Crystal & Space group & System & Method & Result \\
\hline
Sn$_{5}$Ba & No. 191 & r2SCAN-optimized geometry & LAK & Sharvin conductance per unit area through the (0001) plane 0.277 ×10¹⁵ S/m²; Sharvin conductance per unit area through the (10-10) plane 0.677 ×10¹⁵ S/m²; Sharvin conductance per unit area through the (11-20) plane 0.688 ×10¹⁵ S/m²; Sharvin conductance per unit area through the (10-11) plane 0.599 ×10¹⁵ S/m² \\
RhHfGe & No. 62 & after r2SCAN structural relaxation, unit cell with b < a < c & HSE06 & Sharvin conductance per unit area through the (001) plane 0.474 ×10¹⁵ S/m²; Sharvin conductance per unit area through the (100) plane 0.373 ×10¹⁵ S/m²; Sharvin conductance per unit area through the (010) plane 0.461 ×10¹⁵ S/m²; Sharvin conductance per unit area through the (110) plane 0.443 ×10¹⁵ S/m²; Sharvin conductance per unit area through the (101) plane 0.437 ×10¹⁵ S/m²; Sharvin conductance per unit area through the (011) plane 0.479 ×10¹⁵ S/m² \\